First-principles data

HSE06 predicts that neutral interstitial Li (Liᵢ) in Al₆PAs₃Sb₂ in Pm, no. 6 (24-atom cell, from the pure elements) (remark: doubtful: it includes the strain energy of another functional's geometry) has an E_f of 0.51 eV.